DFT results

Calculations on P-421m BaTe3(001) on P-43m Cu3TaS4(100) with r2SCAN+rVV10 with HSE06 band edges yield a valence band discontinuity ΔEv (positive if higher in BaTe3) of -0.56 eV and a conduction band discontinuity ΔEc (positive if higher in BaTe3) of -2.02 eV. Calculations on NiAl(110) deposited on MoSi2(110) with r2SCAN+rVV10 yield a reversible work per unit area to separate the interface into two free surfaces of 3.39 J m-2, an effective work of adhesion min(W_sep, 2γ_metal) of 3.39 J m-2, a contact angle (CA) of 46 deg and a metal–substrate distance of 2.16 Å.